First-principles data

beta-copper(II) orthovanadate, neutral vacant vanadium site, V-rich by r²SCAN => E_form 11.65 eV
Ba2AgSi3 (space group Fddd, no. 70), vacant silicon site, Wyckoff position 32h (0.11, 0.3, 0.88), at the chemical potential limit most favourable to the defect by r2SCAN with HSE06 band edges (remark: further charges may be stable) => E_f(q = +1, E_F = E_VBM) 1.41 eV, E_f(q = 0, E_F = E_VBM) 1.54 eV